Computed values

We ran HSE06@PBE on TlAlTe₂ [I4/mcm, no. 140] and found that its calculated VBM–CBM gap is 1.00 eV.

We ran r²SCAN on NaAu₃S₂ [C2/m, no. 12] and found that its a is 16.99 Å, its unit-cell edge length b is 4.408 Å, its lattice parameter c is 8.312 Å, its density ρ is 8.050 g/cm^3, its avg. NN distance rNN is 2.413 Å and its cell angle beta (conventional cell) is 116.0 degrees.